DFT results

crystal; space group; case; theory; remark; result
cation-terminated In0.5Ga0.5As(001) capped with Al2O3; -; mean line of the regular As atoms inside the In0.5Ga0.5As in a stack; PBEsol on HSE06 geometries; "one small model of the interface; the alloy is an ordered stand-in"; σ of the initial-state As 3d core-level shifts over atoms 0.03 eV
TiSi2; Fddd; Ge on Ti's site, with a the shortest axis and c the longest; LAK + defect scattering theory; not checked against measurements; Tr(Δρ0)/(3c) (c → 0) 31.2 μΩ cm per at.%
gaseous [CuBr]2; -; name: copper monobromide dimer; ωB97M-V//ωB97X-D3(BJ); -; "Cu(4s) character of the attached electron's orbital in the anion's rearranged structure 76 %; Br(4p) character of the attached electron's orbital in the anion's rearranged structure 11 %; Cu(3d) character of the attached electron's orbital in the anion's rearranged structure 4 %; fraction of the rearranged anion's excess-electron orbital lying outside the occupied free-atom shells 6 %; r_rms of the excess-electron orbital (rearranged anion) 2.2 Å"
bare Mo(110) surface; -; ordered monolayer of the alcohol C12H26O (R-OH → RO* + ½ H2, R = dodecyl), 4.77 molecules per nm², 1 per cell; rev-vdW-DF2; "this kind of calculation missed its lab check; such tilts were far too large"; polar angle of the tail axis measured from the substrate normal 33 deg